* vacant Al site close to the coherent, pseudomorphic Al<sub>0.25</sub>Ga<sub>0.75</sub>N/GaN(0001) interface, Ga-polar (0001) GaN/Al<sub>0.25</sub>Ga<sub>0.75</sub>N interface 1, 4.2 Å into the Al<sub>0.25</sub>Ga<sub>0.75</sub>N, site with 4 N bonds: HSE06 (remark: one site in one model) net spin magnetic moment in charge state -2 1 μB, minimum N–N distance across the vacancy (q = -2) 3.46 Å, maximum Hirshfeld spin moment on a single atom (N), charge state -2 0.75 μB
* interstitial O atom in the vicinity of the a-ZrO<sub>2</sub>/a-Al<sub>2</sub>O<sub>3</sub> interface, site 2.7 Å deep on the a-Al<sub>2</sub>O<sub>3</sub> side of interface 1, coordination 1 Al + 1 O for q = +2, 2 Al + 1 Zr for q = -2: HSE06 (remark: one site in one model; its depth differs with its charge) net spin magnetic moment in charge state -1 1 μB, d(O–Al), shortest bond of the O atom, q = -1 1.971 Å, Q(O) from IAO analysis, charge state -1 -0.48 e, maximum Hirshfeld spin moment on a single atom (O), charge state -1 0.77 μB
* O vacancy with 2 N in place of 2 O beside it near the interface of amorphous La<sub>2</sub>O<sub>3</sub> on amorphous SiO<sub>2</sub>, distance from interface 1 into the amorphous La<sub>2</sub>O<sub>3</sub>: 1.8 Å: HSE06 (remark: one site in one model; involves a charge at which two N have bonded as N2 or its anion) net spin magnetic moment in charge state +6 0.00 μB
* vacancy on the Si site near the interface of SiO<sub>2</sub> and relaxed Si<sub>0.5</sub>Ge<sub>0.5</sub> (001), distance into Si<sub>0.5</sub>Ge<sub>0.5</sub> from interface 2: 4.9 Å, first coordination shell of 2 Ge and 2 Si: HSE06 (remark: one site in one model) net spin magnetic moment in charge state +1 1 μB, shortest Si-Ge internuclear distance across the vacancy with the defect in charge state +1 2.91 Å, maximum Hirshfeld spin moment on a single atom (Si), charge state +1 0.47 μB
* Ge dangling bond (backed by three O) with P in place of the Ge near the interface of GeO2 on Ge(001), distance from interface 2 into the amorphous GeO<sub>2</sub>: 3.6 Å: HSE06 (remark: one site in one model) net spin magnetic moment in charge state +1 1 μB, d(P–O), shortest bond of the P atom, q = +1 1.522 Å, Q(P) from IAO analysis, charge state +1 1.76 e, maximum Hirshfeld spin moment on a single atom (P), charge state +1 0.58 μB
* an In vacancy near the interface of Al2O3 on cation-terminated In0.5Ga0.5As(001), 9.3 Å into the In0.5Ga0.5As from interface 2, the lower cation-terminated (001) face of In0.5Ga0.5As against Al2O3, at a site bonded to 4 As: HSE06 (remark: one site in one model; the defect moves or rebonds away from this site) net spin magnetic moment in charge state +3 0.00 μB, minimum As–As distance across the vacancy (q = +3) 2.48 Å
* nitrogen on the oxygen site near the Al<sub>2</sub>O<sub>3</sub>/Al<sub>0.25</sub>Ga<sub>0.75</sub>N(0001) interface, 2.9 Å from the N-face Al<sub>0.25</sub>Ga<sub>0.75</sub>N (000-1) interface (interface 2) into the amorphous Al<sub>2</sub>O<sub>3</sub>, bonded to 3 Al: HSE06 (remark: one site in one model) net spin magnetic moment in charge state 0 1 μB, d(N–Al), shortest bond of the N atom, q = 0 1.796 Å, Q(N) from IAO analysis, charge state 0 -0.77 e, maximum Hirshfeld spin moment on a single atom (N), charge state 0 0.74 μB
* interstitial Y in Si-rich a-SiN:H (13 at.% H), in charge state +1, mean value across supercells: r2SCAN (remark: the glass is a bond-switching model) total spin moment at the transition state (TS) of the hop 0.0 μB, shortest interatomic distance to Y at the migration transition state 2.05 Å, distortion energy of the amorphous matrix at the saddle point for migration 6.06 eV
* vacant As site close to the coherent, pseudomorphic In<sub>0.5</sub>Ga<sub>0.5</sub>As/InP(001) interface, distance into In<sub>0.5</sub>Ga<sub>0.5</sub>As from interface 1: 3.7 Å, first coordination shell of 2 Ga and 2 In: HSE06 (remark: one site in one model) net spin magnetic moment in charge state -2 1 μB, shortest Ga-In internuclear distance across the vacancy with the defect in charge state -2 2.75 Å, maximum Hirshfeld spin moment on a single atom (Ga), charge state -2 0.18 μB
* an Al vacancy near the interface of Si3N4 on the polar faces of Al0.25Ga0.75N, 5.8 Å into the Al0.25Ga0.75N from interface 1, the metal face, (0001), of Al0.25Ga0.75N against Si3N4, at a site bonded to 4 N: HSE06 (remark: one site in one model; a broken-symmetry spin state) net spin magnetic moment in charge state +1 2 μB, minimum N–N distance across the vacancy (q = +1) 3.50 Å, maximum Hirshfeld spin moment on a single atom (N), charge state +1 0.75 μB
* O vacancy close to the GaAs(110)/HfO<sub>2</sub> interface, 4.2 Å from the upper (110) face of GaAs, interface 1, into amorphous HfO<sub>2</sub>, 4 Hf bonded: HSE06 (remark: one site in one model) net spin magnetic moment in charge state +1 1 μB, minimum Hf–Hf distance across the vacancy (q = +1) 3.43 Å, maximum Hirshfeld spin moment on a single atom (Hf), charge state +1 0.35 μB
* substitutional titanium on the silicon site in the vicinity of the polar-face 4H-SiC/SiO<sub>2</sub> interface, 1.3 Å deep in 4H-SiC from interface 2, SiO<sub>2</sub> on the (000-1) C face, 4-fold C-coordinated site: HSE06 (remark: one site in one model; its depth differs with its charge) net spin magnetic moment in charge state -3 1 μB, d(Ti–O), shortest bond of the Ti atom, q = -3 1.903 Å, Q(Ti) from IAO analysis, charge state -3 1.19 e, maximum Hirshfeld spin moment on a single atom (Ti), charge state -3 0.80 μB
* defect complex of an oxygen vacancy and an added nitrogen atom near the a-Al<sub>2</sub>O<sub>3</sub>/a-InGaZnO<sub>4</sub> heterointerface, distance from interface 2 into the amorphous InGaZnO<sub>4</sub>: 0.7 Å: HSE06 (remark: one site in one model; the passivant doesn't stay bonded at the defect; its depth differs with its charge) net spin magnetic moment in charge state +5 0.00 μB, d(N–O), shortest bond of the N atom, q = +5 1.210 Å, Q(N) from IAO analysis, charge state +5 0.33 e
* N on Si's site with added H near the interface of nitrided SiO2 on Si(001), 2.6 Å into the Si from interface 1: HSE06 (remark: one site in one model; the passivant doesn't stay bonded at the defect) net spin magnetic moment in charge state +2 0.00 μB
* interstitial oxygen close to the interface of a-HfO<sub>2</sub> on 1L WS<sub>2</sub>, depth of 3.7 Å in amorphous HfO<sub>2</sub> from interface 2, 2 Hf neighbor(s) in charge state 0, 4 Hf neighbor(s) in charge state -2: HSE06+D3(BJ) (remark: one site in one model; its depth differs with its charge) net spin magnetic moment in charge state -1 1 μB, d(O–Hf), shortest bond of the O atom, q = -1 2.094 Å, Q(O) from IAO analysis, charge state -1 -0.73 e, maximum Hirshfeld spin moment on a single atom (O), charge state -1 0.66 μB
* O vacancy with added 2 H near the interface of SiO2 on Si0.75Ge0.25(110) strained to Si, distance from interface 1 into the amorphous SiO<sub>2</sub>: 0.3 Å: HSE06 (remark: one site in one model) net spin magnetic moment in charge state -1 1 μB, maximum Hirshfeld spin moment on a single atom (Si), charge state -1 0.47 μB
* Si(110)/SiO<sub>2</sub>/HfO<sub>2</sub> system, Si dangling bond (backed by three Si, a centre of the Pb family) with added H near the interface, 0.9 Å beneath the top (110) surface of Si in contact with SiO<sub>2</sub>, interface 1: HSE06 (remark: one site in one model) net spin magnetic moment in charge state 0 0.00 μB
* V_Ga near the SiO<sub>2</sub>/GaN interface on the polar faces of GaN, interface 2: N-polar GaN(000-1) against SiO<sub>2</sub>, site 3.9 Å into GaN with 4 N neighbours: HSE06 (remark: one site in one model) net spin magnetic moment in charge state -3 0.00 μB, minimum N–N distance across the vacancy (q = -3) 3.46 Å
* In_Hf point defect close to the interface of amorphous HfO<sub>2</sub> on amorphous InGaZnO<sub>4</sub>, within a-HfO<sub>2</sub>, 1.5 Å beyond interface 1, first shell of 6 O: HSE06 (remark: one site in one model) net spin magnetic moment in charge state -1 0.00 μB, d(In–O), shortest bond of the In atom, q = -1 2.075 Å, Q(In) from IAO analysis, charge state -1 1.18 e
* interstitial Na atom in the vicinity of the a-HfO<sub>2</sub>/a-In<sub>3</sub>GaZn<sub>2</sub>O<sub>8</sub> interface, 0.5 Å into the amorphous In3GaZn2O8 from interface 2, bonded to 5 O + 1 Zn at charge +1: HSE06 (remark: one site in one model) net spin magnetic moment in charge state +1 0.00 μB, d(Na–O), shortest bond of the Na atom, q = +1 2.144 Å, Q(Na) from IAO analysis, charge state +1 0.76 e
* defect complex of an oxygen vacancy and an added hydrogen atom near the a-SiO<sub>2</sub>/a-InGaZnO<sub>4</sub> heterointerface, distance from interface 2 into the amorphous SiO<sub>2</sub>: 0.1 Å: HSE06 (remark: one site in one model) net spin magnetic moment in charge state -2 1 μB, d(H–Si), shortest bond of the H atom, q = -2 1.478 Å, Q(H) from IAO analysis, charge state -2 -0.22 e, maximum Hirshfeld spin moment on a single atom (In), charge state -2 0.37 μB
* In_Al point defect close to the interface of amorphous Al<sub>2</sub>O<sub>3</sub> on amorphous In<sub>3</sub>GaZn<sub>2</sub>O<sub>8</sub>, within a-Al<sub>2</sub>O<sub>3</sub>, 0.3 Å beyond interface 1, first shell of 4 O: HSE06 (remark: one site in one model) net spin magnetic moment in charge state 0 0.00 μB, d(In–O), shortest bond of the In atom, q = 0 1.997 Å, Q(In) from IAO analysis, charge state 0 1.30 e
* (V_O + H) near the interface of GaN(0001) with overlying Al<sub>2</sub>O<sub>3</sub>, 1.1 Å inside the a-Al<sub>2</sub>O<sub>3</sub> layer, measured from interface 1 with the Ga-face (0001) of GaN: HSE06 (remark: one site in one model) net spin magnetic moment in charge state 0 1 μB, d(H–Al), shortest bond of the H atom, q = 0 1.593 Å, Q(H) from IAO analysis, charge state 0 -0.22 e, maximum Hirshfeld spin moment on a single atom (Ga), charge state 0 0.42 μB
* interstitial In atom in the vicinity of the a-Al<sub>2</sub>O<sub>3</sub>/a-InGaZn<sub>4</sub>O<sub>7</sub> interface, depth of 0.7 Å in amorphous InGaZn<sub>4</sub>O<sub>7</sub> from interface 2, 5 O neighbor(s) in charge state +3, 5 O neighbor(s) in charge state +1: HSE06 (remark: one site in one model; the defect moves or rebonds away from this site) net spin magnetic moment in charge state +3 0.00 μB, d(In–O), shortest bond of the In atom, q = +3 2.097 Å, Q(In) from IAO analysis, charge state +3 1.17 e